Compound	Case	Theory	Remark	Result
thermal ALD of Mo on Mo(110) from Mo(N(CH3)2)4, then AlH3(N(CH3)3)	doses: 10 Pa for 2 s then 100 Pa for 10 s, with 5 s purges	a mean-field microkinetic model on r2SCAN+rVV10//rev-vdW-DF2 (worse than guessing on published processes)	this model missed its lab check; the model has no sink for the precursor's carbon, so any that stays limits growth; saturation is unsure, as dense layers rebuild the surface; the cycles deposit an excess of the co-reactant's metal, with solid AlN favoured; the co-reactant alone keeps depositing its own metal	net Mo loading per cycle at T = 100 °C 0.00 atoms/nm²; net Mo loading per cycle at T = 200 °C 0.00 atoms/nm²; net Mo loading per cycle at T = 300 °C 0.00 atoms/nm²
thermal ALD of MoSi2 on Si-terminated tetragonal MoSi2(112) from Mo(N(CH3)2)4, then SiH4	doses: 10 Pa for 2 s then 100 Pa for 10 s, with 5 s purges	a mean-field microkinetic model on rev-vdW-DF2 (worse than guessing on published processes)	this model missed its lab check; growth from the precursor alone may be false; the model has no sink for the precursor's carbon, so any that stays limits growth; no growth of MoSi2, with solid Si3N4 favoured; that may be false, as this functional puts deposition too far uphill	net Mo loading per cycle at T = 100 °C 0.00 atoms/nm²; net Si loading per cycle at T = 100 °C 0.00 atoms/nm²
Mo(PF3)6/SiH2Cl2 thermal ALD of Mo3Si (Mo(PF3)6 dosed first) on Si-terminated Mo3Si(110)	doses: 10 Pa for 2 s then 100 Pa for 10 s, with 5 s purges	a mean-field microkinetic model on optB88-vdW//rev-vdW-DF2 (worse than guessing on published processes)	this model missed its lab check; no growth of Mo3Si; that may be false, as this functional puts deposition too far uphill	net Mo loading per cycle at T = 100 °C 0.00 atoms/nm²; net Si loading per cycle at T = 100 °C 0.00 atoms/nm²; net Mo loading per cycle at T = 200 °C 0.00 atoms/nm²; net Si loading per cycle at T = 200 °C 0.00 atoms/nm²; net Mo loading per cycle at T = 300 °C 0.00 atoms/nm²; net Si loading per cycle at T = 300 °C 0.00 atoms/nm²